Calculated properties

cubic GdInF₆ [Fm3̄m, No. 225] by DFT-r2SCAN => net moment 0.88 μB per atom